Simulation summary

Within HSE06@PBE, trigonal Te2MoO9 (P-3m1) (3 GPa) is found to have a calculated band gap of 2.19 eV.
Within PBE, rhombohedral ordered Sn0.5Ge0.4Si0.1 (R3m) is found to have a volume of 30.2 Å³ per atom.
Within PBE+D2, ScGe2SbTe5 (P3m1) (remark: doubtful: it includes the strain energy of another functional's geometry) is found to have an energy of formation of -0.39 eV per atom.
Within PBEsol, tetragonal GaScO3 (I4/mcm) (remark: doubtful) is found to have a hole mass (harmonic mean over directions) of 0.937 m_e.
tetragonal TaAlBiKO6 (P4mm) was studied in PBE, where its energy of formation equals -2.35 eV per atom.
Within PET-OMat-S+D3(BJ) (machine-learned potential), 3C-carborundum (shear strain of +1.2% between the [001] and [110] directions) is found to have an energy relative to the unstrained cell of 1.033 meV/atom and a shear stress of 2.810 GPa.
CaF2 (Fm-3m) was studied in PBE, where its shear modulus (Hill average) equals 38.22 GPa, its Young's modulus (Hill average) equals 98.56 GPa, its elastic constant C11 equals 154.4 GPa, its elastic constant C12 equals 39.77 GPa and its elastic constant C44 equals 28.97 GPa. Measurements on CaF2 (Fm-3m) find a shear modulus of 42.4 GPa (fluorite, 298 K), a Young's modulus of 98.5 GPa (polycrystal, 298 K, Irtran 3, hot-pressed), a C11 of 164.4 GPa (cubic, single crystal, 298 K), a C12 of 44.01 GPa (single crystal) and a C44 of 33.8 GPa (fluorite, single crystal, 295.5 K, adiabatic).
LiMn2Ge3 (I41/amd) was studied in PBE, where its lattice constant a equals 3.626 Å and its lattice constant c equals 25.73 Å.
Within PBEsol, monoclinic MnCdSeTe (Cm) is found to have a net moment of 1.25 μB per atom.
tetragonal SnTiO4 (I-4m2) was studied in MACE-MPA-0 (machine-learned potential), where its volume equals 13.0 Å³ per atom.
CsCl-type AlIr (ε_[111] = -2%, uniaxial) was studied in LDA, where its lowest optical phonon at the zone centre (negative if imaginary) equals 287.7 cm⁻¹.
monoclinic ordered Sn0.25Ge0.25Si0.5O2 (C2) (-1.2% biaxial strain parallel to (100)) was studied in MACE-MPA-0 (machine-learned potential), where its energy relative to the unstrained cell equals 0.581 meV/atom and its mean in-plane stress, positive in tension equals -0.460 GPa.
Within SevenNet-l3i5 (machine-learned potential), tetragonal ordered Sn0.2Ge0.8 (I-4m2) is found to have an energy of formation of 0.02 eV per atom.
Within r²SCAN, HfZrSe4 (P21/m) (-2% uniaxial strain along [100]) is found to have a longest distance from Se to its first shell of neighbours of 2.995 Å and a mean transverse strain of 0.614 %.
Within PBEsol, monoclinic Hg2Zn4SeSTe4 (C2) is found to have a mean electron mass of 0.04 electron masses.
Within PBEsol, Cu8S5Se3 (P3m1) is found to have a density of states within about 0.4 eV of the Fermi level of 0.764 states/eV per atom.